Calculated properties

CaAl2SiO6 in Cc, aluminum-on-silicon antisite (Al_Si), in the growth environment that most promotes this defect by r2SCAN with HSE06 band edges (remark: further charges may be stable) → formation energy with Fermi level at valence band top (charge +1) 1.28 eV, formation energy with Fermi level at valence band top (charge 0) 0.31 eV, formation energy with Fermi level at valence band top (charge -1) 2.00 eV
HfZrO4 in Pc, magnesium-strontium pair (Mg_Hf–Sr_Hf), modeled as an ordered alloy by HSE06 (remark: the host may rearrange around Mg_Hf–Sr_Hf(+1)) → transition level above valence band (+1/0) 0.79 eV, transition level below conduction band (+1/0) 4.79 eV
Ba3Ge2B6O16 in P-1, (0 1 1) surface plane, terminated by O over O and B by r2SCAN → surface energy 0.62 J/m²
Laves phase Mg2Cu3Si, Sn as a dilute alloying solute by r2SCAN (remark: it replaces Si; with a chemical potential of -0.85 eV for the replaced atom) → heat of solution from its element -0.08 eV
Si, germanium-selenium pair (Ge_Si–Se_Si) by r2SCAN → binding energy (positive if they attract) (Ge_Si(0) + Se_Si(+2) → Ge_Si–Se_Si(+2)) 0.08 eV, binding energy (positive if they attract) (Ge_Si(0) + Se_Si(+1) → Ge_Si–Se_Si(+1)) 0.05 eV, binding energy (positive if they attract) (Ge_Si(0) + Se_Si(0) → Ge_Si–Se_Si(0)) 0.04 eV
La3YO6 in Ia-3, hydrogen interstitial (H_i) by r2SCAN with HSE06 band edges (remark: further charges may be stable) → transition level above valence band (+1/-1) 2.95 eV, transition level below conduction band (+1/-1) 1.57 eV
Rb6Cl5 in C2/m, rubidium vacancy (V_Rb) diffusion, ion charge: 1, path: the easiest by r2SCAN+rVV10 on a learned potential's paths → migration barrier 0.55 eV
Ca2TiO4 in I4/mmm, (0 0 1) surface plane, terminated by O over Ca, from the bulk band edges by r2SCAN → electron affinity 2.22 eV
MgZn3 in R-3m, (10-11) surface, ending in half a plane of Mg over Zn by r2SCAN → outer atoms move out from slab middle (Mg) -0.32 Å
La3Si2 in P4/mbm, (0 0 1) surface plane, terminated by half a plane of La over LaSi2 by r2SCAN → outer atoms move out from slab middle (La) -0.28 Å
orthorhombic LaTiO3 in Pnma, (100) surface, ending in 2 O over La by r2SCAN → moment within spheres of topmost atoms (Ti) 0.40 μB
monoclinic HfO2 in P21/c, boron at the hafnium position (B_Hf) by r2SCAN with HSE06 band edges → transition level above valence band (0/-1) 1.14 eV, transition level below conduction band (0/-1) 4.55 eV
Ba3Sr4O7 in Immm, (0 1 1) surface plane, terminated by half a plane of O over Sr, O, Sr, O and Ba, from the bulk band edges by r2SCAN → ionization potential 3.62 eV
2H-MoSe2 in P63/mmc, neutral Mo vacancy, Mo-rich by r2SCAN+rVV10 → formation energy 6.08 eV
ZrSiO4 in I41/amd, P on Si's site by r2SCAN (remark: some electrons of P_Si(-3) may be the host's own) → transition level above valence band (-1/-3) 5.37 eV
Sr2CuGaO3S in P4/nmm, lanthanum at the strontium position (La_Sr), Wyckoff 2c, x = 0.25, y = 0.25, z = 0.18, in the chemical potential limit that most favors the defect by r2SCAN with HSE06 band edges → formation energy with Fermi level in mid gap 0.88 eV